DFT results

Task: estimate the r²SCAN result for an O atom (bonded to 3 Ga; 2.95 Å from the defect) at interstitial H (charge -1; as H on metal; nearest metals Ga at 1.5 Å, Zn at 2.4 Å, Ga at 2.5 Å, Ga at 2.9 Å and Ga at 3.3 Å) in amorphous gallium zinc oxide with an atomic Ga:Zn ratio of 2:1 (remark: such values missed their lab check; a learned potential made the glass; usually not the lowest form at this charge).
Answer: nuclear quadrupole coupling constant C_Q of ¹⁷O 4.28 MHz and electric-field-gradient (EFG) asymmetry η 0.84

Task: estimate the r2SCAN on r2SCAN+rVV10 geometries result for a slab model of the orthorhombic Pca21 Hf<sub>0.5</sub>Zr<sub>0.5</sub>O<sub>2</sub> (001) surface (free-standing, 6 cation layers) (polar axis c, Hf and Zr in alternate planes, 1×2 cell, with 2 × (OH⁻ added on the positive face and H⁺ added on the negative face), doped with 1 Ba for Hf and 1 O vacancy per 53 Å² cell, dopants in the outermost cation layer at the polarization's positive face) (remark: not checked against measurements; includes a lasting rearrangement of the host).
Answer: ΔE<sub>sol</sub> per Ba, B1 BaO → m-HfO<sub>2</sub> -1.842 eV per Ba

Q: What does r²SCAN give for Ti on Si's site next to interstitial O in 4H-SiC (P63mc) (4H polytype, charge -2, on the Si site with 4 C at 1.88 to 1.89 Å, atom: Ti with 1 O at 1.90 Å and 4 C at 2.06 to 2.11 Å, part of the defect)?
A: The ground-state q<sub>Bader</sub>(Ti) is 1.83 e.

Task: estimate the optB86b-vdW on r2SCAN geometries result for the point defect Zr<sub>Hf</sub> in HfN (No. 225) (remark: not checked against measurements).
Answer: solution energy of Zr relative to bulk Zr and bulk Hf -0.18 eV

Task: estimate the ωB97M-V/SMD//B3LYP-D4 with no outer waters result for aqueous [Pt(NH2OH)2(H2O)2]²⁺ (square planar, singlet, ligand bound by 2 amine N, protonated at O on N ×2; ligand, in any protonation state: hydroxylamine).
Answer: net atomic charge of platinum from intrinsic atomic orbitals 0.85 e, IAO fragment charge averaged over the NH<sub>2</sub>OH ligands 0.36 e, average intrinsic atomic orbital (IAO) charge per coordinated water molecule 0.21 e and IAO charge on the most positive H 0.455 e

Q: What does r²SCAN give for the point defect Sn<sub>N</sub> in VN (No. 187) (rich limits set by the pure elements or spontaneous vacancies, ignoring other compounds) (remark: not checked against measurements)?
A: The solution energy of Sn under V-rich conditions, relative to bulk Sn is 10.24 eV and the solution energy of Sn under N-rich conditions, relative to bulk Sn is 12.95 eV.

Q: What does r²SCAN give for a Zn atom (bonded to 4 O; 3.68 Å from the defect) at an O vacancy (charge 0; the missing O was bonded to 2 Ga and 1 Zn; nearest metals Zn at 1.5 Å, Ga at 1.9 Å, Ga at 2.4 Å, Ga at 2.9 Å and Zn at 3.2 Å) in amorphous gallium zinc oxide with an atomic Ga:Zn ratio of 1:2 (remark: such values missed their lab check; a learned potential made the glass; includes a lasting rearrangement of the glass)?
A: The nuclear quadrupole coupling constant C_Q of ⁶⁷Zn is 33.4 MHz and the electric-field-gradient (EFG) asymmetry η is 0.70.

Task: estimate the transition-state theory on rev-vdW-DF2 with r2SCAN+rVV10's prefactor result for a lone P ad-atom directly on NiAl(110), with no layer in between (remark: the same calculation in r2SCAN+rVV10 missed its lab check on barriers).
Answer: single-path hopping rate in the most favorable direction at 25 °C 85 s⁻¹, single-path hopping rate in the most favorable direction at 100 °C 13000 s⁻¹, single-path hopping rate in the most favorable direction at 250 °C 4.1e+06 s⁻¹ and single-path hopping rate in the most favorable direction at 400 °C 9.8e+07 s⁻¹

Q: What does r2SCAN molecular dynamics give for the recoil ejection of MoH from the surface of surface obtained by adding 7.2 H atoms per nm² to bare Mo(110) (kick along the outward normal to the group MoH as a whole with ligands that it shared with its neighbours, which has 10 Mo-Mo, 1 Mo-H and 2 H-Mo bonds to the surface and whose Mo lies 1.11 Å below the highest atom, 0.84 nm² cell at 0 K, one trajectory after a recoil of 8.089 eV)?
A: The change in potential energy ΔU at t = 13.99 fs is 0.99 eV, the change in potential energy ΔU at t = 27.19 fs is 2.08 eV, the change in potential energy ΔU at t = 42.59 fs is 3.24 eV, the change in potential energy ΔU at t = 60.13 fs is 4.48 eV, the change in potential energy ΔU at t = 82.13 fs is 5.75 eV and the change in potential energy ΔU at t = 110.73 fs is 6.75 eV.

Q: What does harmonic transition-state theory on rev-vdW-DF2 give for the reaction Ru(Me-amd)2(CO)2* → Ru(Me-amd)(CO)2* + Me-amd* on Ru(10-15) precovered with 5.9 CH3 per nm² (1.69 nm² cell, Me-amd: N,N'-dimethylacetamidinate) (remark: this method missed its lab check on clean surfaces' barriers; the layer rearranges into a higher form than its reference, and a lower one may exist; the search may have missed a lower arrangement of the layer; may be too fast, as any rise to the separated fragments isn't counted)?
A: The base-10 logarithm of the forward reaction rate constant in s⁻¹ at 200 °C is 12.3, the base-10 logarithm of the forward reaction rate constant in s⁻¹ at 300 °C is 12.5, the base-10 logarithm of the forward reaction rate constant in s⁻¹ at 400 °C is 12.7 and the log10 of the probability of reaction per impinging gas molecule at 300 °C, provided the layer does not block it is 0.0.

Task: estimate the HSE result for V_O in amorphous In-Si-O (In:Si = 14:1 at. ratio) (mean over 3 sites with 2 In + 1 Si around the O site) (remark: a learned potential made the glass; not checked against measurements; the RPA puts such levels lower in energy; leaves out sites that trap nothing; some of its traps are shallow in r2SCAN, and may ionise in a larger cell).
Answer: (2+/0) level's depth below the conduction band minimum -1.38 eV and position of the +2/0 charge-state transition below the conduction band bottom, once each charge state has taken any downhill hop -0.73 eV

Task: estimate the GGA-PBEsol result for Ir/Cu(110) (single adatom, 3% biaxial compression) (remark: not checked against measurements; the adatom is metastable, as it's lower once it enters or rearranges the surface; the adatom is partly embedded, or the surface buckles under it).
Answer: exchange diffusion barrier with a surface atom 0.074 eV

Q: What does r2SCAN+rVV10 give for the band of the bend of OH bonded to Si (mixed with the Si-O stretch of OH bonded to Si; motion of the slab's own bonds; the higher in wavenumber of 2 such; 2 modes per cell) at the reacting site before the step O-SiMe3* + ZrCl4 → O-ZrCl3* + SiMe3Cl (earlier: SiMe3(NMe2) binds at O-H and loses NMe2 as HNMe2) on (101) surface of α-cristobalite SiO<sub>2</sub> with 4.9 Q³ silanols/nm² (1.6 nm² cell) (remark: such values missed their lab check in r2SCAN+rVV10)?
A: The intensity-weighted band centre (harmonic) is 976 1/cm.

Q: What does harmonic transition-state theory on RPBE//rev-vdW-DF2 give for C<sub>6</sub>H<sub>6</sub>* → CHCHCHCHCHCH* over the Ir(100) slab?
A: The base-10 logarithm of the forward reaction rate constant in s⁻¹ at 200 °C is -3.3, the base-10 logarithm of the forward reaction rate constant in s⁻¹ at 300 °C is -0.5, the base-10 logarithm of the forward reaction rate constant in s⁻¹ at 400 °C is 1.5, the log₁₀ of the backward rate constant k<sub>b</sub> (s⁻¹) at 300 °C is 2.1 and the log10 of the probability of reaction per surface impingement from the gas at 300 °C is -5.5.

Task: estimate the r²SCAN result for P trapped at a vacancy of Ta in Ta2N (P-31m) (P next to 5 Ta and 1 N, host N displaced off the lattice sites) (remark: not checked against measurements; the lowest interstitial has a host atom off its site, which may take a high barrier to reach; in the undisturbed crystal it would dissolve less, bind to vacancies more strongly and perhaps move faster).
Answer: interstitial P–vacancy binding energy without zero-point correction (positive = attractive) 2.38 eV and E<sub>b</sub> of interstitial P to the vacancy (with ZPE, E<sub>b</sub> > 0 for attraction) 2.40 eV

Q: What does r2SCAN+rVV10 give for the band of the rock of CH3 bonded to Si (mixed with the antisymmetric Si-C stretch of CH3 bonded to Si; the 3rd highest in wavenumber of 4 such; one mode per cell) at the reacting site after the step SiMe3Cl → SiMe3* + Cl* on α-Al<sub>2</sub>O<sub>3</sub>(0001) surface without adsorbates (1.4 nm² cell) (remark: other bonds also changed, which the equation doesn't show; the product may have lower forms)?
A: The share of the assigned vibration in the band is 53 %.

Q: What does PBEsol (partly with r2SCAN force constants) + T-matrix give for the point defect Al<sub>C</sub> in cubic diamond (C) (charge -1) (remark: not checked against measurements)?
A: The lowest resonance frequency in phonon scattering from the phase shifts, including broad resonances is 12 THz.

Q: What does r²SCAN give for the (Si<sub>In</sub> + V<sub>In</sub>) complex in CuAu-I ordered GaInAs<sub>2</sub> (No. 115) (In and Ga in alternate (001) planes (the real alloy is mostly random), charge -2, Cs symmetry, local vibrational mode: the highest of 3)?
A: The fraction of the mode's kinetic energy localized on the defect's Si atom is 0.82, the modal KE fraction (As neighbour, 2.40 Å from defect Si) is 0.10, the modal KE fraction (As neighbour, 2.43 Å from defect Si) is 0.04 and the polar angle θ of the displacement relative to c (defect Si) is 81 degrees.

Q: What does harmonic transition-state theory on optB88-vdW//rev-vdW-DF2 give for the reaction Al(N(CH3)2)2* → Al(N(CH3)2)* + N(CH3)2* on Al/Rh-terminated RhAl(110) precovered with 11.9 Al per nm² (1.01 nm² cell) (remark: the same calculation in rev-vdW-DF2 missed its lab check on clean surfaces' barriers)?
A: The base-10 logarithm of the forward reaction rate constant in s⁻¹ at 200 °C is 3.8, the base-10 logarithm of the forward reaction rate constant in s⁻¹ at 300 °C is 5.3, the base-10 logarithm of the forward reaction rate constant in s⁻¹ at 400 °C is 6.4 and the log10 of the backward rate constant in site⁻¹ s⁻¹ at 300 °C and unit coverages is 4.5.

Q: What does r2SCAN+rVV10 give for initially bare tetragonal SrTiO3(001), TiO2-ended, after replacing 0.8 O per nm² by 2 Br each (1.21 nm² cell)?
A: The vacuum-referenced VBM of the slab's upper half is -6.69 eV and the LUMO energy of the top half of the slab with respect to the vacuum level is -4.69 eV.

Q: What does r2SCAN+rVV10 give for the reaction HCl(g) → Cl(surface) + 1/2 H2(g) on initially bare Au(100), after adsorbing 11.9 Cl per nm² (1.34 nm² cell) (remark: this method missed its lab check; a rebuilt layer, which a real surface needn't reach)?
A: The integral reaction energy at this coverage, averaged from zero coverage is -0.06 eV.

Q: What does r2SCAN ΔSCF on HSE06 geometries give for a Hf atom (bonded to 5 O at 1.98 to 2.26 Å and 1 Hf at 3.23 Å; 1.8 Å from the defect's centre; 1.6 Å into the monoclinic HfO2 from the interface) at an O vacancy (charge 0; 0.8 Å into the monoclinic HfO2 from the interface) in a stack of monoclinic HfO2(001) on amorphous SiO2 (remark: atoms' shifts narrowly missed their lab check; one small model of the interface; the frozen core made Hf's shifts 21% too large in test molecules)?
A: The Hf 4f XPS peak shift on the binding-energy scale, measured from the mean position inside the defect-free monoclinic-phase HfO<sub>2</sub> is -0.44 eV.

Task: estimate the r2SCAN molecular dynamics result for the recoil ejection of O from the surface of rearranged form of fluorinated β-Ga2O3(010), with terminal F and bridging F (kick 25° from the outward normal at a random open azimuth to the O atom, which has 3 O-Ga bonds to the surface and lies 1.75 Å below the highest atom, 1.37 nm² cell at 0 K, one trajectory after a recoil of 10.05 eV).
Answer: restoring force on O at 5.84 fs 3.75 eV/Å, restoring force on O at 11.61 fs 5.48 eV/Å, restoring force on O at 19.47 fs 3.66 eV/Å, restoring force on O at 30.79 fs 1.10 eV/Å, restoring force on O at 42.23 fs 0.78 eV/Å and restoring force on O at 58.51 fs 0.29 eV/Å

Q: What does r2SCAN with semicore states give for a Zn atom (bonded to 4 O at 1.90 to 2.11 Å) in amorphous indium zinc oxide with an atomic In:Zn ratio of 5:1 (defect-free, quenched sample 6) (remark: such values missed their lab check; a learned potential made the glass)?
A: The nuclear quadrupole coupling constant C_Q of ⁶⁷Zn is 23.5 MHz.